DFT results

amorphous In-Ga oxide (In:Ga = 1:5), Ga atom (bonded to 4 O; 3.17 Å from the defect) at an O vacancy (charge 0; the missing O was bonded to 3 Ga; nearest metals Ga at 1.4 Å, Ga at 1.6 Å, Ga at 2.8 Å, Ga at 3.2 Å and Ga at 3.4 Å) by r2SCAN (remark: such values missed their lab check; a learned potential made the glass) -> quadrupole coupling C_Q of ⁷¹Ga -16.7 MHz, field-gradient asymmetry η 0.60
a-Ga-Zn-O (cation ratio Ga:Zn = 2:1), Ga atom (bonded to 4 O; 3.87 Å from the defect) at an O vacancy holding one H (charge -1; as H on metal; the missing O was bonded to 3 Ga; nearest metals Ga at 1.7 Å, Ga at 1.8 Å, Ga at 2.2 Å, Zn at 2.9 Å and Ga at 3.1 Å) by LAK on r2SCAN geometries (remark: such values missed their lab check; a learned potential made the glass; metals trap two of the electrons) -> quadrupole coupling C_Q of ⁷¹Ga 21.4 MHz
amorphous Ga-Zn oxide (Ga:Zn = 5:1), Ga atom (bonded to 4 O; 3.25 Å from the defect) at an O vacancy holding one H (charge -1; as H on metal; the missing O was bonded to 3 Ga; nearest metals Ga at 1.6 Å, Ga at 1.7 Å, Ga at 2.2 Å, Ga at 3.2 Å and Ga at 3.3 Å) by LAK on r2SCAN geometries (remark: such values missed their lab check; a learned potential made the glass; metals trap two of the electrons; the sign means little, as η is near 1) -> quadrupole coupling C_Q of ⁷¹Ga -18.9 MHz
amorphous Ga2O3, Ga atom (neighbours O at 1.84, 1.86, 1.90 and 1.93 Å; nearest metal Ga at 2.84 Å; 2.55 Å from the defect) at an O vacancy (charge +2; the missing O was bonded to 3 Ga; nearest metals Ga at 2.3 Å, Ga at 2.3 Å, Ga at 2.5 Å, Ga at 3.1 Å and Ga at 3.1 Å) by r2SCAN (remark: such values missed their lab check; a learned potential made the glass) -> quadrupole coupling C_Q of ⁷¹Ga 28.6 MHz, field-gradient asymmetry η 0.49
amorphous indium gallium zinc oxide with an atomic ratio of In:Ga:Zn = 1:4:1, Ga atom (bonded to 4 O; 2.67 Å from the defect) at interstitial H (charge -1; as a hydroxyl; nearest metals Ga at 2.5 Å, Zn at 2.5 Å, Ga at 2.5 Å, Ga at 2.5 Å and Ga at 2.7 Å) by HSE06 on r2SCAN geometries (remark: such values missed their lab check; a learned potential made the glass; metals trap two of the electrons, and in HSE06 such forms are almost never as stable as charge +1; includes a lasting rearrangement of the glass) -> quadrupole coupling C_Q of ⁷¹Ga 16.8 MHz